Simulation summary

We ran PBEsol+DMFT on the Mn₃Ga₄ (101̄1) surface in R3̄m (film 10.6 angstroms in thickness) and found that its highest long-lived on-site d-electron moment in the paramagnetic (PM) phase is 3.655 μ_B and its maximum short-time (τ = 0) d-shell moment is 3.767 μ_B.

We ran r2SCAN on vanadium-site manganese (Mn_V) in B2 VRu (x_Mn = 6.25%) (remark: doubtful: the cells may be in different spin or electronic states, so their differences needn't come from the stated change) and found that its density of states N(E) averaged over approximately EF ± 0.4 eV is 0.955 states/eV per atom.

We ran PBEsol on Hf₂CN₄ in P3̄m1 and found that its elastic stiffness coefficient c13 is 117.2 GPa, its elastic stiffness coefficient c33 is 337.9 GPa, its elastic stiffness coefficient c44 is 15.64 GPa, its isotropic Poisson ratio (VRH) is 0.413, its longitudinal sound speed in the polycrystalline material is 5.153 km/s and its polycrystalline transverse sound velocity is 1.980 km/s.

We ran PBEsol on the ordered Cd₀.₈Zn₀.₂S₀.₈Se₀.₂ (010) surface in Imm2 (film 8.1 angstroms in thickness) and found that its E_vac − E_CBM is 4.27 eV.

When Ag₂In₂Sn in P4/mbm is calculated with MACE-MPA-0 (machine-learned potential), the lowest zone-center optical phonon frequency (negative if imaginary) is 31.52 cm⁻¹.

When Sc substituting for Ti in TiTaW4 in Cmmm (1 in 6) is calculated with HSE03, the density of states N(E) averaged over approximately EF ± 0.4 eV is 0.649 states/eV per atom.

When the neutral palladium vacancy (VPd) (site 3 of 5) in HfPd₁₄Ag in P4/mmm (32 atoms/cell) is calculated with r2SCAN, the density of states N(E) averaged over approximately EF ± 0.4 eV is 1.075 states/eV per atom.

We ran HSE06 on the (101) surface of RhPt5Pd4 in P4/mmm (10.9 Å film) and found that its workfunction is 4.96 eV.

When BaZrAs₂O₈ in C2/m is calculated with r2SCAN, the V/N is 16.1 A^3/atom.

We ran HSE06 on the Ba₂SrFeO₆ (100) surface in I4/m (film 5.9 angstroms in thickness) (remark: doubtful: it includes the strain energy of another functional's geometry) and found that its surface energy is 0.85 J/m².

When the praseodymium cuprate (100) surface in I4/mmm (film 3.9 angstroms in thickness) is calculated with PBEsol, the net magnetization is 0.43 μB/atom.

We ran PBEsol on ScSnTe in P4/nmm and found that its K0 is 68 GPa.

We ran HSE06 on IrIn₂O₆ in Pnnm and found that its theoretical VBM–CBM gap is 0.00 eV.

We ran r²SCAN+rVV10 on the LaCuNiGe₂ (100) surface in P4/nmm (film 4.2 angstroms in thickness) and found that its surface energy is 1.43 J/m².

We ran N12 on ScPd₇As₂ in I4/mmm and found that its density of states N(E) averaged over approximately EF ± 0.4 eV is 0.400 states/eV per atom.

We ran r²SCAN+rVV10 on aluminum-site lead (PbAl) in L21 ZrCo₂Al (1 out of 8) and found that its substitution energy is 1.61 eV.